Simulation summary

- GaLaSe2 in R-3m, temperature: 300, bands: hse06, carriers: electrons, doping: 19: AMSET without the carriers' screening of phonons (r2SCAN's bands fitted to HSE06's, with spin-orbit coupling) AMSET electron drift mobility at room temperature 16 cm²/(V s), electron mobility μe at room temperature along the second-highest-mobility axis (AMSET) 19 cm²/(V s), POP share of the total electron scattering rate at room temperature (pure crystal) 99 %, intrinsic electron–polar-phonon scattering rate at room temperature 175.8 per ps, AMSET carrier mobility at an n-type doping level of 10¹⁹ cm⁻³ and T = 300 K 15 cm²/(V s), electron conductivity σn at room temperature (10¹⁹ electrons/cm³, AMSET) 24 S/cm